First-principles data

Task: estimate the HSE06+D3(BJ) result for trigonal As2Br2O6Ti [P-3, No. 147].
Answer: single-crystal elastic constant C44 37.17 GPa and ν (Hill average) 0.257

Task: estimate the PET-OMAD-S (machine-learned potential) result for BaAu2Sn2 [I4/mmm].
Answer: single-crystal elastic constant C44 27.59 GPa, ν (Hill average) 0.330, aggregate compressional wave velocity V_P 3.096 km/s, polycrystalline shear wave velocity 1.559 km/s and θ_D^el 176.4 K

Q: What does PET-OMAD-S (machine-learned potential) give for hexagonal Al3Pd2Sc3Si [P-62m, No. 189]?
A: The single-crystal elastic constant C44 is 64.82 GPa, the ν (Hill average) is 0.292, the aggregate compressional wave velocity V_P is 5.928 km/s, the polycrystalline shear wave velocity is 3.211 km/s and the θ_D^el is 413.4 K.

Task: estimate the PET-OMat-S (machine-learned potential) result for trigonal Al5InP6 [P3m1, No. 156].
Answer: single-crystal elastic constant C44 36.41 GPa, ν (Hill average) 0.265, empirical Vickers hardness estimate 6.462 GPa, aggregate compressional wave velocity V_P 6.944 km/s, polycrystalline shear wave velocity 3.928 km/s and θ_D^el 466.1 K

Q: What does PBEsol give for B3AlP2Sb2 [P3m1]?
A: The single-crystal elastic constant C44 is 60.36 GPa, the ν (Hill average) is 0.225, the empirical Vickers hardness estimate is 10.79 GPa, the aggregate compressional wave velocity V_P is 6.696 km/s, the polycrystalline shear wave velocity is 3.987 km/s and the θ_D^el is 512.5 K.

Q: What does PET-OMat-S (machine-learned potential) give for BaMg2AgZn [I4mm]?
A: The single-crystal elastic constant C44 is 19.28 GPa and the ν (Hill average) is 0.340.

Q: What does PET-MAD-S 1.6 (machine-learned potential) give for tetragonal Au2CuSnSr [I-4m2, No. 119]?
A: The single-crystal elastic constant C44 is 21.72 GPa, the ν (Hill average) is 0.396, the aggregate compressional wave velocity V_P is 2.968 km/s, the polycrystalline shear wave velocity is 1.234 km/s and the θ_D^el is 147.4 K.

Q: What does PET-OMat-S (machine-learned potential) give for Ag2HgGeS4 [I-42m]?
A: The single-crystal elastic constant C44 is 21.95 GPa, the frequency of the highest optical mode at Γ in the computed cell is 342.3 cm⁻¹, the ν (Hill average) is 0.357, the aggregate compressional wave velocity V_P is 3.713 km/s, the polycrystalline shear wave velocity is 1.749 km/s and the θ_D^el is 203.7 K.

Q: What does PET-MAD-S 1.6+D3(BJ) (machine-learned potential) give for AuPbAs [R3m]?
A: The single-crystal elastic constant C44 is 4.45 GPa and the ν (Hill average) is 0.360.

Q: What does MACE-MPA-0 (machine-learned potential) give for Pt4Rh6LiAu [I4/mmm]?
A: The single-crystal elastic constant C44 is 104.5 GPa, the ν (Hill average) is 0.305, the aggregate compressional wave velocity V_P is 4.496 km/s, the polycrystalline shear wave velocity is 2.382 km/s and the θ_D^el is 322.1 K.

Task: estimate the SevenNet-0 (machine-learned potential) result for tetragonal B2InLa2N2Ni [P-4m2, No. 115].
Answer: single-crystal elastic constant C44 43.69 GPa, ν (Hill average) 0.352, aggregate compressional wave velocity V_P 5.276 km/s, polycrystalline shear wave velocity 2.522 km/s and θ_D^el 350.2 K

Q: What does MACE-MPA-0 (machine-learned potential) give for tetragonal AgAsNa2S4 [I-4, No. 82]?
A: The single-crystal elastic constant C44 is 9.78 GPa, the ν (Hill average) is 0.338, the aggregate compressional wave velocity V_P is 3.530 km/s, the polycrystalline shear wave velocity is 1.745 km/s and the θ_D^el is 203.5 K.

Task: estimate the PBEsol result for Cs3WO3F3 [R3].
Answer: single-crystal elastic constant C44 13.72 GPa, frequency of the highest optical mode at Γ in the computed cell 893.0 cm⁻¹, ν (Hill average) 0.365, aggregate compressional wave velocity V_P 2.834 km/s, polycrystalline shear wave velocity 1.307 km/s and θ_D^el 158.4 K

Q: What does Stillinger-Weber (force field) give for hexagonal SeTe2Zn3 [P63mc, No. 186]?
A: The single-crystal elastic constant C44 is 25.23 GPa, the ν (Hill average) is 0.321, the aggregate compressional wave velocity V_P is 4.398 km/s, the polycrystalline shear wave velocity is 2.260 km/s and the θ_D^el is 252.8 K.

Q: What does PET-MAD-S 1.6 (machine-learned potential) give for rhombohedral LaSeSiY [R3m, No. 160]?
A: The single-crystal elastic constant C44 is 45.64 GPa, the ν (Hill average) is 0.275, the aggregate compressional wave velocity V_P is 4.447 km/s, the polycrystalline shear wave velocity is 2.479 km/s and the θ_D^el is 272.3 K.

Q: What does LDA give for half-Heusler BiHfRh?
A: The single-crystal elastic constant C44 is 58.10 GPa, the ν (Hill average) is 0.329, the aggregate compressional wave velocity V_P is 4.172 km/s, the polycrystalline shear wave velocity is 2.109 km/s and the θ_D^el is 256.1 K.

Q: What does MACE-MPA-0 (machine-learned potential) give for hexagonal AsNiTa [P-62m, No. 189]?
A: The single-crystal elastic constant C44 is 90.50 GPa, the ν (Hill average) is 0.354, the aggregate compressional wave velocity V_P is 4.844 km/s, the polycrystalline shear wave velocity is 2.303 km/s and the θ_D^el is 317.3 K.

Q: What does PBEsol give for cubic AuCuSn [F-43m, No. 216]?
A: The single-crystal elastic constant C44 is 20.03 GPa, the ν (Hill average) is 0.416, the aggregate compressional wave velocity V_P is 3.399 km/s, the polycrystalline shear wave velocity is 1.290 km/s and the θ_D^el is 164.4 K.

Q: What does PBEsol give for cubic AuHfNbTa [F-43m, No. 216]?
A: The single-crystal elastic constant C44 is 86.28 GPa, the isotropically averaged Drude plasma energy is 4.416 eV, the ρ_0λ averaged over transport directions is 10.18 10⁻¹⁶ Ω m², the ν (Hill average) is 0.346, the aggregate compressional wave velocity V_P is 4.197 km/s and the polycrystalline shear wave velocity is 2.034 km/s.

Task: estimate the PET-OMat-S (machine-learned potential) result for trigonal C3SiTaV [P3m1, No. 156].
Answer: single-crystal elastic constant C44 37.37 GPa, ν (Hill average) 0.348, aggregate compressional wave velocity V_P 6.461 km/s, polycrystalline shear wave velocity 3.119 km/s and θ_D^el 454.7 K

Q: What does PET-MAD-S 1.6 (machine-learned potential) give for rhombohedral AsCHf2 [R3m, No. 160]?
A: The single-crystal elastic constant C44 is 135.0 GPa, the ν (Hill average) is 0.205, the aggregate compressional wave velocity V_P is 5.153 km/s, the polycrystalline shear wave velocity is 3.139 km/s and the θ_D^el is 412.3 K.

Task: estimate the PET-OMAD-S (machine-learned potential) result for B3AlAsSb3 [R3m].
Answer: single-crystal elastic constant C44 47.16 GPa, ν (Hill average) 0.269, empirical Vickers hardness estimate 7.037 GPa, aggregate compressional wave velocity V_P 5.194 km/s, polycrystalline shear wave velocity 2.922 km/s and θ_D^el 362.7 K

Task: estimate the PET-OMAD-S (machine-learned potential) result for tetragonal MgS4SnTl2 [I-42m, No. 121].
Answer: single-crystal elastic constant C44 9.41 GPa, ν (Hill average) 0.306, aggregate compressional wave velocity V_P 2.926 km/s, polycrystalline shear wave velocity 1.547 km/s and θ_D^el 177.7 K

Task: estimate the PET-OMAD-S (machine-learned potential) result for rhombohedral BaCuInZn [R3m, No. 160].
Answer: single-crystal elastic constant C44 9.15 GPa, ν (Hill average) 0.357, aggregate compressional wave velocity V_P 3.157 km/s, polycrystalline shear wave velocity 1.490 km/s and θ_D^el 169.7 K

Q: What does MACE-MPA-0 (machine-learned potential) give for Mg2LiInS4 [I-42m]?
A: The single-crystal elastic constant C44 is 30.15 GPa, the ν (Hill average) is 0.312, the aggregate compressional wave velocity V_P is 5.270 km/s, the polycrystalline shear wave velocity is 2.757 km/s and the θ_D^el is 321.8 K.

Q: What does SevenNet-0 (machine-learned potential) give for MgCdZn2S4 [P-42m]?
A: The single-crystal elastic constant C44 is 32.62 GPa, the ν (Hill average) is 0.330, the aggregate compressional wave velocity V_P is 5.031 km/s, the polycrystalline shear wave velocity is 2.535 km/s and the θ_D^el is 300.3 K.

Q: What does PET-MAD-S 1.6+D3(BJ) (machine-learned potential) give for tetragonal BeMgSe2 [I-42d, No. 122]?
A: The single-crystal elastic constant C44 is 43.14 GPa, the ν (Hill average) is 0.291, the aggregate compressional wave velocity V_P is 5.167 km/s, the polycrystalline shear wave velocity is 2.807 km/s and the θ_D^el is 338.1 K.

Task: estimate the PBEsol result for LiCu2SbS4 [I-42m].
Answer: single-crystal elastic constant C44 28.99 GPa, ν (Hill average) 0.334, aggregate compressional wave velocity V_P 4.652 km/s, polycrystalline shear wave velocity 2.323 km/s and θ_D^el 287.5 K

Q: What does PET-MAD-S 1.6 (machine-learned potential) give for tetragonal NbSbSi [P4/nmm, No. 129]?
A: The single-crystal elastic constant C44 is 111.0 GPa, the ν (Hill average) is 0.191, the aggregate compressional wave velocity V_P is 5.859 km/s, the polycrystalline shear wave velocity is 3.620 km/s and the θ_D^el is 451.1 K.

Task: estimate the MACE-MPA-0 (machine-learned potential) result for hexagonal AsLaPt [P-6m2, No. 187].
Answer: single-crystal elastic constant C44 33.17 GPa, ν (Hill average) 0.322, aggregate compressional wave velocity V_P 3.897 km/s, polycrystalline shear wave velocity 1.998 km/s and θ_D^el 234.7 K

Q: What does SevenNet-0 (machine-learned potential) give for Y3Sb2Te [P-3m1]?
A: The single-crystal elastic constant C44 is 35.83 GPa, the ν (Hill average) is 0.355, the aggregate compressional wave velocity V_P is 3.788 km/s, the polycrystalline shear wave velocity is 1.796 km/s and the θ_D^el is 193.7 K.

Q: What does PET-OMat-S (machine-learned potential) give for AgCuAl2 [R3m]?
A: The single-crystal elastic constant C44 is 31.70 GPa, the ν (Hill average) is 0.383, the aggregate compressional wave velocity V_P is 4.642 km/s, the polycrystalline shear wave velocity is 2.025 km/s and the θ_D^el is 274.8 K.